[HSE06 hybrid DFT] ordered Hf0.5Zr0.5O2 (Pc), Si atom occupying a Hf lattice site, total magnetic moment 1 μB for q = +1 and 0 μB for q = 0 (remark: it has rearranged away from the named sites): E(+1/0) - E_VBM = 1.04 eV, donor ionization energy (+1/0) = 4.58 eV
[r2SCAN meta-GGA] bixbyite In2O3 (Ia-3), As on O's site, net spin 0 μB at charge +5 and 1 μB at charge +4, in a metastable form at charge +5 (remark: it has rearranged away from the named sites; one charge is never the lowest (negative U); an unsure charge correction; this method missed its lab check): E(+5/+4) - E_VBM = 0.69 eV, E_CBM - E(+5/+4) = 0.98 eV
[DD-RSH-CAM + a hydrogenic model with r2SCAN's band mass] Zn4SeS3 (P-43m), Cl on Se's site, an ordered alloy (remark: this method missed its lab check): E(+1/0) - E_VBM = 3.67 eV, donor ionization energy (+1/0) = 0.03 eV
[DD-r2SCAN] wurtzite aluminum nitride, Pt atom occupying an Al lattice site, total magnetic moment 3 μB for q = 0 and 2 μB for q = -1: acceptor ionization energy (0/−1) = 3.33 eV, E_CBM - E(0/−1) = 3.32 eV
[HSEsol] theta-aluminum oxide, F-Mg pair (F(O)–Mg(Al)), most stable configuration of each charge state (remark: not checked against measurements): E(+1/0) - E_VBM = 0.09 eV, pressure coefficient of ε(+1/0) − E_V = -7 meV/GPa, d[E_C − ε(+1/0)]/dP = 52 meV/GPa
[DD-r2SCAN] monoclinic ZrO2 (P21/c), Nb on Zr's site next to a vacancy of O, in its lowest form at each charge (remark: not checked against measurements): acceptor ionization energy (0/−1) = 4.92 eV, pressure coefficient of ε(0/-1) − E_V = 25 meV/GPa, d[E_C − ε(0/-1)]/dP = -23 meV/GPa
[r2SCAN+rVV10] Sc on S's site in free-standing monolayer 2H-MoS2 (remark: such values missed their lab check): E(+1/0) - E_VBM = 0.31 eV, donor ionization energy (+1/0) = 1.46 eV, ε(+1/0) vs. vacuum = -5.85 eV, acceptor ionization energy (0/−1) = 1.45 eV, E_CBM - E(0/−1) = 0.32 eV, ε(0/-1) vs. vacuum = -4.71 eV
[r2SCAN meta-GGA] 4H-silicon carbide, B-vacancy pair (B(C)–V(Si)), hk configuration, Si(h) and C(k) sites, total magnetic moment 0 μ_B for q = +3 and 1 μ_B for q = +2 (remark: it has rearranged away from the named sites; the spin is unsure; may be a broken-symmetry spin state; one charge is never the lowest (negative U); this method missed its lab check): E(+3/+2) - E_VBM = 0.24 eV, E_CBM - E(+3/+2) = 2.36 eV